DFT results

- vacant As site close to the coherent, pseudomorphic Al₀.₂₅Ga₀.₇₅As/GaAs(001) interface, at a depth of 7.8 Å in the Al₀.₂₅Ga₀.₇₅As from interface 2, with 1 Al + 3 Ga as nearest neighbors: DFT-HSE06 (remark: one site in one model; a metastable level; not converged with the cell's size; this method missed its lab check) trap energy ET − EV for the -1/-2 transition, with respect to the GaAs valence band 1.15 eV, trap depth below the GaAs conduction band edge, -1/-2 transition 0.10 eV, trap energy ET − EV for the -1/-2 transition, with respect to the Al₀.₂₅Ga₀.₇₅As valence band 1.29 eV, trap depth below the Al₀.₂₅Ga₀.₇₅As conduction band edge, -1/-2 transition 0.28 eV, trap energy ET − EV for the -2/-3 transition, with respect to the GaAs valence band 1.08 eV, trap depth below the GaAs conduction band edge, -2/-3 transition 0.17 eV
- O_i near Al₂O₃/Ga-terminated GaAs(001), 8.1 Å into the GaAs from interface 2, the lower cation-terminated (001) face of GaAs against Al2O3, bonded to 1 As + 1 Ga at charge 0, bonded to 4 Ga at charge -2: DFT-r2SCAN (remark: one site in one model; one charge is only metastable; the same calculation in HSE06 missed its lab check) trap energy ET − EV for the 0/-2 transition, with respect to the GaAs valence band 0.92 eV
- HfO₂/GaAs(110) interface with a nearby oxygen vacancy, d = 4.2 Å from interface 1 (upper GaAs(110)/a-HfO₂ interface) into amorphous HfO₂, coordinated by 4 Hf: DFT-HSE06 (remark: one site in one model; one charge is only metastable; the defect moves or rebonds away from this site; not converged with the cell's size; a lower structure may be missing; this method missed its lab check) trap energy ET − EV for the +2/+1 transition, with respect to the GaAs valence band 2.67 eV, trap depth below the GaAs conduction band edge, +2/+1 transition -1.42 eV, E(+2/+1) − EV, with EV of amorphous HfO₂ 6.09 eV, CTL (+2/+1) depth below the a-HfO₂ CBM -0.54 eV